{"compound": "SiO2(101) (α-cristobalite, 4.9 single silanols/nm²)", "system": "reaction O-H* + SiHCl3 → O-SiCl3* + H2 (first ligand exchange), 1.63 nm² surface cell", "method": "HSE06-D3(BJ)//r2SCAN+rVV10", "remark": "r2SCAN+rVV10 missed its lab check on barriers", "transition-state energy above the adsorbed reactants [eV]": 1.53, "TS energy relative to isolated reactants [eV]": 0.99, "back-reaction barrier from the surface-bound products [eV]": 2.32, "overall energy barrier including desorption (largest rise from any state to a subsequent one) [eV]": 1.53}
{"compound": "reaction Ru(EtCp)2* → Ru(EtCp)* + (EtCp)* on Ru(10-15) precovered with 1.2 (EtCp) per nm²", "system": "1.69 nm² surface supercell", "method": "RPBE//rev-vdW-DF2", "remark": "the top lies below the separated reactants or products", "saddle-point energy with respect to the gaseous reactant [eV]": 0.66, "transition-state energy relative to that on the clean surface, both referenced to the gas phase [eV]": 0.37}
{"compound": "H2O* + F* → HF* + OH* step on the (110) surface of Mo", "method": "r2SCAN+rVV10//rev-vdW-DF2", "remark": "not checked against measurements", "reaction energy with each species adsorbed separately [eV]": 0.30}
{"compound": "InGaZnO4 (IGZO)", "space_group": "No. 10", "system": "oxygen self-interstitial paired with a hydrogen interstitial defect (O_i–H_i), cation-ordered structure, total magnetic moment 1 μB for q = +2 and 0 μB for q = +1, metastable configuration at q = +1", "method": "HSE06", "remark": "the pair isn't bound at some charges; such values missed their lab check", "Franck–Condon energy EFC in final charge state +1, from the ground-state geometry of initial charge state +2 [eV]": 1.57}
{"compound": "Si(110) slab with one H adsorbed on each Si atom of the top layer", "system": "PH3 adsorbed, 1.25 nm² surface unit cell", "method": "transition-state theory on r2SCAN+rVV10", "remark": "not checked against measurements", "common logarithm of k_des in s⁻¹ for the molecularly adsorbed species leaving intact at 450 °C": 13.1}
{"compound": "a-HfO2 (6.7 OH/nm²)", "system": "reaction O-H* + HfI4 → O-HfI3* + HI at a full inhibitor layer of ethanol (bound by EtOH + OH* → C2H5O* + H2O; 5.9 per nm²), 1.19 nm² surface unit cell", "method": "optB88-vdW//r2SCAN+rVV10", "remark": "not checked against measurements; one patch of a glass that a learned potential made", "energy change of reaction from isolated reactants to adsorbed products [eV]": 0.23}
{"compound": "amorphous Al2O3 with a surface fluorine density of 7.2 nm⁻²", "system": "S atom (bonded to 2 H, and to Al of the surface; donating an H bond to F) of intact adsorbed H2S, surface coverage 0.90 nm⁻²", "method": "r2SCAN ΔSCF on r2SCAN+rVV10 geometries", "remark": "not checked against measurements; one small patch, and a learned potential made the glass; the surface is metastable, as it has a lower form; a bond of the surface opens", "S 2p3/2 binding energy shift relative to S bonded to 2 H in gas-phase H2S [eV]": 0.93, "S 2p3/2 XPS shift due to initial-state effects, relative to S with 2 bonded H neighbors in H2S vapor [eV]": 2.16, "core-hole screening part of the S 2p3/2 CLS relative to S coordinated to 2 H in an isolated H2S molecule [eV]": -1.23}
{"compound": "an isolated pair of neutral Xe and Ta atoms", "system": "lowest electronic state found, the interaction energy over the bare nuclei's repulsion", "method": "scalar-relativistic r2SCAN", "remark": "not checked against measurements", "screening function χ at an internuclear separation of 0.4 Å": 0.0596, "screening function χ at an internuclear separation of 0.45 Å": 0.0463, "screening function χ at an internuclear separation of 0.5 Å": 0.0367, "screening function χ at an internuclear separation of 0.6 Å": 0.0242, "screening function χ at an internuclear separation of 0.7 Å": 0.0162, "screening function χ at an internuclear separation of 0.8 Å": 0.0110}
{"compound": "aqueous conversion of [Mg(C2H4NO2)(H2O)4]⁺ (octahedral, singlet, ligand bound by 1 amine N and 1 carboxyl O) to [Mg(C2H4NO2)(H2O)5]⁺ (octahedral, singlet, ligand bound by 1 carboxyl O)", "system": "balanced by liquid water; ligand, in any protonation state: glycinate", "method": "LC-ωPBE-D3(BJ)/SMD//B3LYP-D4 with no outer waters", "remark": "not checked against measurements", "standard free energy change ΔG° at 25 °C [kJ/mol]": 26.2}
{"compound": "a-Si3N4 with 4.3 NH2/nm² and 4.3 NH/nm²", "system": "MoCl5 adsorbed on a full inhibitor layer of CF3COOH (bound by CF3COOH + NH2* → C2O2F3* + NH3; 3.4 per nm²), less one molecule per cell,, 1.16 nm² surface unit cell, gas-phase pressure of 10 Pa", "method": "transition-state theory on rev-vdW-DF2//r2SCAN+rVV10", "remark": "not checked against measurements; one patch of a glass that a learned potential made; the slab has a lower form; with estimated vibrations", "log10 of the equilibrium fractional coverage of the molecular (non-dissociated) precursor state at 400 °C, ignoring its reactions": -7.5}
{"compound": "excess Hf atom in non-crystalline Ta2N", "system": "relaxed from the largest voids, site-averaged", "method": "RPBE on r2SCAN geometries", "remark": "not checked against measurements; a learned potential made the glass; the glass settled further at some sites", "E_sol (ref. bulk Hf) [eV]": -0.43}
{"compound": "wurtzite Al0.67Sc0.33N alloyed with B at 4.17% of the cation sites", "system": "fully relaxed Al30Sc16B2N48 supercell, one special quasi-random structure", "method": "HSE06", "remark": "the same calculation in r2SCAN+rVV10 missed its lab check", "high-frequency dielectric constant perpendicular to the c axis": 4.79, "high-frequency relative permittivity ε∞ along c": 5.03}
{"compound": "anatase TiO2 with 1 La for Ti and 1 V for Ti in 8 formula units", "system": "lowest arrangement found, stress-free, space group P1, the ideal anatase cell's axes a ≤ b, single domain at 0 K and fixed strain", "method": "PBEsol", "remark": "the same calculation in r2SCAN+rVV10 missed its lab check; functionals give different space groups; the cell is polar, so this may be a frozen ferroelectric's response", "εr along b between E = −1 and +1 MV/cm": 79.1, "polarisation response to a 1 MV/cm field along b, in the less polarisable sense [μC/cm²]": 5.95, "stored energy density ∫E dP from 0 to 1 MV/cm along b, on the stiffer side of the P–E curve [J/cm³]": 2.34, "induced polarization ΔP at E = 1 MV/cm in the more polarizable sense of b [μC/cm²]": 7.88, "ESD at 1 MV/cm along b (softer bias polarity) [J/cm³]": 2.41}
{"compound": "α-AlF3", "space_group": "R-3c", "system": "Ru on Al's site", "method": "DD-RSH-CAM", "remark": "less sure for a partly filled d or f shell; the host's gap may be too wide", "transition level ε(2+/+) measured from the VBM [eV]": 3.67, "transition level ε(2+/+) measured down from the CBM [eV]": 11.85, "transition level ε(+/0) measured from the VBM [eV]": 6.39, "transition level ε(+/0) measured down from the CBM [eV]": 9.13, "transition level ε(0/-) measured from the VBM [eV]": 9.92, "transition level ε(0/-) measured down from the CBM [eV]": 5.60}
{"compound": "CH3CCCCH3 adsorbed on the Co/Si-terminated CoSi2(110) surface", "method": "rev-vdW-DF2", "net Bader charge of the adsorbate [e]": -1.77, "Δφ on adsorption at 1.21 nm² per adsorbate [eV]": -0.59, "maximum harmonic vibrational wavenumber of the adsorbate [cm^-1]": 3007}
{"compound": "N-doped 180° (010) domain wall (N on the O site) in the polar orthorhombic Pca2_1 phase of Hf0.5Zr0.5O2", "system": "with the tetragonal pattern reversed and the polar layers in register, which is locally Pbca, cations ordered in planes that alternate along c, at +1% biaxial strain across the polar axis, charge -1, defect at (0.25, 0.75, 0.25) of the non-polar parent's cell, 3-fold O site, one defect per 53 Å² of wall", "method": "PBEsol on r2SCAN+rVV10 geometries", "remark": "not checked against measurements; uncorrected for its images' field, which can attract the wall", "energy of attraction between the defect and the domain wall (negative if they repel) [eV]": 0.056, "absolute domain-to-domain energy difference of the defect [eV]": 0.000}
{"compound": "rock salt Ga0.75Sc0.25N with Lu on 8.33% of the cation sites", "system": "stress-free, one quasi-random Ga32Sc12Lu4N48 cell", "method": "r2SCAN+rVV10", "effective coordination number of Ga": 5.9, "average bond length of Ga [Å]": 2.139, "effective coordination number of Sc": 5.9, "average bond length of Sc [Å]": 2.201, "effective coordination number of Lu": 5.9, "average bond length of Lu [Å]": 2.252}
{"compound": "the gas-phase reaction CH3NHCH2CH2N(CH3)CH3 → CH3NHCHCH2 + HN(CH3)2", "method": "PBE0-D3(BJ)", "abs(ν_imag) at the TS [cm^-1]": 1005, "TS C···H distance (bond cleavage) [Å]": 1.724, "TS C···N distance (bond cleavage) [Å]": 1.536, "length of the forming N-H bond in the transition state [Å]": 1.148}
{"compound": "gaseous AsH2(CF3)", "system": "name: (trifluoromethyl)arsine", "method": "binary-encounter-Bethe (BEB) theory on Hartree-Fock orbitals with an ωB97M-V threshold", "remark": "not checked against measurements", "electron-impact total ionization cross section (TICS) at 100 eV [Å²]": 8.06, "electron-impact total ionization cross section (TICS) at 200 eV [Å²]": 6.95, "electron-impact total ionization cross section (TICS) at 500 eV [Å²]": 4.39, "electron-impact total ionization cross section (TICS) at 1000 eV [Å²]": 2.75}